Compound & Symmetry & Case & Theory & Remark & Result & experimental value \\
\hline
HfS$_2$ & #29 & - & DFT (PBE) & - & electron effective mass m* 0.80 m0 & - \\
Ni$_2$Mn$_2$Co$_2$CuFe & #99 & - & DFT (PBEsol) & - & calculated energy band gap 0.00 eV & - \\
SnZnO$_3$ & #12 & (001)-oriented surface, 22.6-Å-thick slab & DFT (PBEsol) & - & E$_{vac}$ − E$_{CBM}$ 6.11 eV & - \\
Zr$_2$HfSe$_6$ & #148 & ultrathin sheet, 3-layer stack & PBE+D3(BJ) & - & E$_{vac}$ − E$_{CBM}$ 5.21 eV & - \\
rutile TiO$_2$ & #136 & (110)-oriented surface, 6.5-Å-thick slab & PET-OMat-S (machine-learned potential) & - & surface energy 0.26 J/m² & TiO2 (rutile, P42/mnm): mean surface energy 2.2 J/m² (anhydrous surface) \\
AlFeF$_5$ & #71 & - & hybrid DFT (HSE06) & - & total magnetic moment per atom 0.57 μ_B/atom & - \\
Sn$_2$SiGe$_3$N$_8$ & #6 & - & DFT (PBEsol) & doubtful & orientationally averaged effective hole mass (harmonic average) 3.550 m0 & - \\
ordered FeSe$_{0.25}$Te$_{0.75}$ & #38 & - & PBE+D3(BJ) & - & volume 19.7 Å^3/atom & - \\